monoclinic ordered Cs1.5Rb0.5AuBi (Pm) was studied in MACE-MPA-0 (machine-learned potential) (remark: doubtful: it relaxed to a cell whose proportions differ from the given one's by over 8%), where its heat of formation equals -0.44 eV atom⁻¹. NiCu2Sn2 (P-6m2) was studied in DFT (r2SCAN), where its heat of formation equals -0.06 eV atom⁻¹. tetragonal Cs5AuS2Se (P4/mmm) was studied in hybrid DFT (HSE06) (remark: doubtful: it includes the strain energy of another functional's geometry), where its heat of formation equals -0.95 eV atom⁻¹. Within MACE-MPA-0+D3(BJ) (machine-learned potential), tetragonal CuMn2InS4 (I-42m) is found to have a heat of formation of -0.62 eV atom⁻¹. Within DFT-PBEsol, Cu2ZnSnS2Se2 (Fmm2) is found to have a heat of formation of -0.42 eV atom⁻¹. Within DFT-PBEsol, trigonal ordered Hf0.5Ti1.5GeC3 (P3m1) is found to have a heat of formation of 0.08 eV atom⁻¹. triclinic ordered Hg0.5Zn0.5Se0.625S0.375 (P1) was studied in MACE-MPA-0 (machine-learned potential), where its heat of formation equals -0.46 eV atom⁻¹. Within hybrid DFT (HSE06), Mg2Mn2SeTe3 (P-4m2) (remark: not the ground state) is found to have a heat of formation of -0.95 eV atom⁻¹. monoclinic ordered CdS0.25Se0.5Te0.25 (P2/m) was studied in DFT-PBEsol, where its heat of formation equals -0.41 eV atom⁻¹. Within DFT-PBEsol, tetragonal Rh2ZnSi (P4/mmm) is found to have a heat of formation of -0.72 eV atom⁻¹. Within r2SCAN+SOC, tetragonal SrPd2SiP (I4mm) is found to have a heat of formation of -0.87 eV atom⁻¹. rhombohedral ScPt2Ga4 (R-3m) was studied in vdW-DF3-opt2, where its heat of formation equals -0.73 eV atom⁻¹. Within hybrid DFT (HSE06), monoclinic CdSn2I4Br2 (C2/m) (remark: doubtful: it includes the strain energy of another functional's geometry) is found to have a heat of formation of -0.74 eV atom⁻¹. Within SCAN, tetragonal Mg2Pt4Pd2B (I4/mmm) (remark: doubtful: it includes the strain energy of another functional's geometry) is found to have a heat of formation of -0.75 eV atom⁻¹. Within DFT (r2SCAN), monoclinic ordered Cd2Ta0.5Nb0.5N3 (C2) is found to have a heat of formation of -0.35 eV atom⁻¹. tetragonal Ag2ZnSnS4 (I-42m) was studied in mBEEF, where its heat of formation equals -0.44 eV atom⁻¹. rhombohedral ordered SnGe1.5Si0.5N4 (R3m) was studied in DFT (r2SCAN) (remark: doubtful: two programs disagree under PBEsol), where its heat of formation equals -0.05 eV atom⁻¹. Within DFT-PBEsol, tetragonal ordered GaP0.75Sb0.25 (I-42m) is found to have a heat of formation of -0.30 eV atom⁻¹. tetragonal Sc3RhZn2 (P4/mmm) was studied in hybrid DFT (HSE06), where its heat of formation equals -0.67 eV atom⁻¹. Sn2Ge2PAs3 (C2) was studied in PET-OMAD-S (machine-learned potential), where its heat of formation equals 0.13 eV atom⁻¹. Within hybrid DFT (HSE06), Sc3RhNi2 (P4/mmm) is found to have a heat of formation of -0.75 eV atom⁻¹. Within DFT (r2SCAN), AgY4Ga3 (P4/mmm) is found to have a heat of formation of -0.61 eV atom⁻¹. Within hybrid DFT (HSE06), hexagonal Mg4PtPdGe2 (P-6m2) is found to have a heat of formation of -0.59 eV atom⁻¹. rhombohedral Lu2PtAl3 (R-3m) was studied in MS2, where its heat of formation equals -0.80 eV atom⁻¹.